## m-HfO2(010) between two W(110) contacts (5.6 extra O/nm²), W atom (bonded to 1 O at 2.04 Å and 10 W at 2.71 to 3.18 Å; bonded to the added O; 4.4 Å into the electrode from the electrode's other outer plane) at interstitial O (3.5 Å into the electrode from the electrode's outer plane) in a stack
r2SCAN ΔSCF results
remark: atoms' shifts narrowly missed their lab check; one small model of the interface
Fermi-level-referenced W 4f7/2 binding energy (calibrated with one measured line): 31.32 eV
W 4f XPS peak shift on the binding-energy scale, measured from the mean position inside the defect-free electrode: 0.22 eV

## step Ru(p-cymene)(C6H8)* → Ru(cyclo-C(C(CH3)2)CHCHC(CH3)CHCH)(C6H8)* + H* on Ru(0001) + 5.7 CO/nm², 1.59 nm² cell, chd: 1,3-cyclohexadiene, cymene: p-cymene
RPBE//rev-vdW-DF2 results
remark: any barrier to entering the layer is left out
apparent activation energy relative to the gas-phase reactant: 2.79 eV

## loss of one H atom from adsorbed H2O2 to the Ir(111) surface, leaving OOH* and H*, at a CO precoverage of 7.8 per nm², supercell area of 1.03 nm²
harmonic transition-state theory on r2SCAN+rVV10//rev-vdW-DF2 results
remark: the same calculation in rev-vdW-DF2 missed its lab check on clean surfaces' barriers; the layer rearranges into a higher form than its reference, and a lower one may exist; an adsorbed state may be short-lived
common logarithm of the rate constant of the back reaction in s⁻¹ per site, at 300 °C and unit coverages: 9.1

## vitreous GeSe2, one H2O molecule, bottleneck of one cell, d(center–nearest atom) = 2.38 Å in the unperturbed host, guest–host d_min = 2.55 Å for H···Se
r2SCAN on r2SCAN+rVV10 geometries results
remark: not checked against measurements; a learned potential made the glass
permeation barrier (highest point on the lowest-barrier path through the glass, relative to the free gas): 0.21 eV
activation energy for diffusion, from the most stable site to the top of the easiest path through the glass: 0.58 eV

## Ru2Al3 [I4/mmm, No. 139], Si diffusion by exchange with a vacancy, Al-site species + V_Al pair, chemical-potential range cut off by elemental precipitation or spontaneous vacancies, stability against other compounds not imposed
r2SCAN results
remark: this method missed its lab check; diffusion in real samples may be far faster
activation energy of diffusion with equilibrium vacancies, Ru-rich: 3.17 eV
activation energy of diffusion with equilibrium vacancies, Al-rich: 4.44 eV

## single Sc atom on free-standing monolayer 1H-MoTe2 with a single Mo vacancy
HSE06+rVV10 on r2SCAN+rVV10 geometries results
remark: not checked against measurements; leaving the opening costs more
penetration barrier through the sheet from the most stable site: 4.55 eV

## oxygen vacancy near the interface between amorphous Al2O3 and ZnO(11-20), within a-Al2O3, 5.3 Å beyond interface 2, first shell of 3 Al
HSE06 results
remark: one site in one model; a nearby site is lower; a lower state of another sort isn't counted; not converged with the cell's size; a lower structure may be missing; this method missed its lab check
spacing of the (q/q−1) and (q+1/q) charge transition levels, U_eff = ε(q/q−1) − ε(q+1/q), at q = +1: -1.98 eV

## pristine (0001) face of beta-Si3N4, band of the C-H stretch of CH3 bonded to N (the lower in wavenumber of 2 such; one mode per cell) at the reacting site after the step SiMe3(NMe2) → SiMe3* + NMe2*, 1.5 nm² surface cell
PBEsol results
remark: not checked against measurements; the product may have lower forms; rough, from few k-points
absolute IR intensity A per cell (E ∥ surface, both directions summed): 160 km/mol

## amorphous In-Ga-Zn oxide (In:Ga:Zn = 1:1:2), Zn atom (bonded to 4 O; 3.18 Å from the defect) at interstitial H (charge +1; as a hydroxyl; nearest metals Ga at 2.5 Å, Zn at 2.6 Å, Ga at 2.7 Å, In at 2.7 Å and In at 2.8 Å)
r2SCAN results
remark: such values missed their lab check; a learned potential made the glass; includes a lasting rearrangement of the glass
nuclear quadrupole coupling constant C_Q of ⁶⁷Zn: 27.9 MHz
asymmetry parameter η of the electric field gradient tensor: 0.73

## gaseous SiH2(NiPr2), name: (diisopropylamido)dihydridosilicon
binary-encounter-Bethe (BEB) theory on G0W0 levels//ωB97X-D3(BJ) results
remark: not checked against measurements
total electron impact ionisation cross-section at 8 eV: 0.159 Å²
total electron impact ionisation cross-section at 10 eV: 0.628 Å²
total electron impact ionisation cross-section at 12 eV: 1.28 Å²
total electron impact ionisation cross-section at 15 eV: 3.69 Å²
total electron impact ionisation cross-section at 20 eV: 9.27 Å²
total electron impact ionisation cross-section at 30 eV: 17.2 Å²

## clean (100) surface of TiN, C atom (in C9H21O3Ti; bonded to H, O and 2 C; one of 3 alike) of the adsorbed product of the step Ti(OiPr)4 → Ti(OiPr)3* + OiPr*, 0.86 nm⁻² coverage
r2SCAN on r2SCAN+rVV10 geometries results
remark: not fully relaxed in its magnetic state; the product may have lower forms; the hole is probably overscreened in this small cell
atoms-in-molecules (AIM) charge on C with the core vacancy present and its charge counted: -0.55 e
number of electrons gained by the adsorbate on core-hole formation from Bader analysis, which overestimates the charge transfer: 0.74

## the aqueous cleavage of the Ge-Si bond of Ge(OH)3-SiH3 (a cluster model of SiGe) by NH2O⁻, 3 further explicit waters, etchant at 1 mol/L, associative path
B3LYP-D4/C-PCM results
remark: this method missed its lab check; B3LYP-D4 and ωB97M-V disagree, so the saddle may be misplaced; ωB97M-V's barriers for Ge and SiGe are far above those from measured etch rates
ΔG(lower → upper point) at T = 25 °C using the barrier-determining pair from ωB97M-V: 133.9 kJ mol⁻¹

## a Ge vacancy near the interface of GeO2 on Ge(001), 0.1 Å into the amorphous GeO2 from interface 2, at a site bonded to 1 Ge + 3 O
HSE06 results
remark: one site in one model; one charge is only metastable; includes a wider rearrangement of the stack; the carrier is trapped on other atoms nearby; not converged with the cell's size; this method missed its lab check; includes rebonding
mass-weighted displacement ΔQ between charge states +2 and +1: 10.9 amu^½ Å

## reaction Al(CH3)2Cl* → Al(CH3)Cl* + CH3* on Al-terminated RuAl(100) precovered with 2.5 Me-amd per nm², 1.61 nm² cell, Me-amd: N,N'-dimethylacetamidinate
harmonic transition-state theory on RPBE//rev-vdW-DF2 results
remark: the layer rearranges into a higher form than its reference, and a lower one may exist; any barrier to entering the layer is left out; may be too fast, as any rise to the separated fragments isn't counted
log10 of the reactive sticking coefficient at 300 °C, neglecting site blocking by the layer: -19.3

## W vacancy near the amorphous HfO2/monolayer WSe2 interface, depth 3.2 Å in the WSe2 monolayer from interface 1, 6 Se neighbours
TASK results
remark: one site in one model; shallow levels aren't counted; the carrier is trapped on other atoms nearby; the defect moves or rebonds away from this site; a broken-symmetry spin state
equilibrium charge state at E_F = E_VBM of monolayer WSe2: 2 e
most stable charge state for E_F at the CBM of single-layer WSe2: -4 e

## wurtzite AlN, (Mg_Al–H_i) defect complex, charge 0, Cs symmetry, local vibrational mode: the 2nd highest of 3, a bend or wag of H across its bond to N
PBEsol at r2SCAN's lattice results
harm. freq.: 983 cm-1